DFT results

PET-MAD-S 1.6+D3(BJ) (machine-learned potential) gives AgGa3As2Se2 (P-4m2) (+1.2% equibiaxial strain in (110)) an average volume per atom of 23.7 Å³/atom.
PET-OMat-S+D3(BJ) (machine-learned potential) gives Rb2TiCl4Br2 (I4/mmm) (+0.8% equibiaxial strain in (001)) an average volume per atom of 29.1 Å³/atom.
DFT-HSE06 gives La4Se3SCl4 (Pm) an average volume per atom of 24.9 Å³/atom.
DFT-PBEsol gives Rb2K2BeAsP (R3m) (-3% axial strain in the [11-20] direction) an average volume per atom of 33.8 Å³/atom.